[LDA] Al3 B1 N2 P2 in P-4m2, No. 115 (remark: without LO-TO splitting): highest-frequency Γ mode without LO–TO splitting = 734 cm⁻¹
[PBEsol] Co1 Mo4 Nb1 in Cmmm, No. 65, in the unit cell of NbWMo4 (remark: without LO-TO splitting): highest-frequency Γ mode without LO–TO splitting = 232 cm⁻¹
[HSE06] Co1 Ta3 W2 in P4/mmm, No. 123, in the unit cell of Ta3W2Mo (remark: without LO-TO splitting): highest-frequency Γ mode without LO–TO splitting = 214 cm⁻¹
[rVV10] C in R-3m, No. 166 (remark: doubtful: the k-mesh, or the interpolation on it, may be too coarse; without LO-TO splitting): highest-frequency Γ mode without LO–TO splitting = 1563 cm⁻¹ [experiment: C (diamond, Fd-3m): highest zone-centre phonon = 1332 cm⁻¹ (single crystal, T2g, Raman)]
[MACE-MPA-0 (machine-learned potential)] Al1 Pt1 Sr2 in R3m, No. 160 (remark: without LO-TO splitting): highest-frequency Γ mode without LO–TO splitting = 272 cm⁻¹
[SG4] ScAgCuIn in F-43m (remark: without LO-TO splitting): highest-frequency Γ mode without LO–TO splitting = 218 cm⁻¹
[PBEsol] cubic antiperovskite Ca3NBi, external pressure of 0.5 GPa (remark: without LO-TO splitting): highest-frequency Γ mode without LO–TO splitting = 304 cm⁻¹
[PBEsol] ordered In0.8Ga0.2P0.2As0.8 in Imm2, No. 44, under uniaxial strain of -2.4% in the [010] direction (remark: without LO-TO splitting): highest-frequency Γ mode without LO–TO splitting = 317 cm⁻¹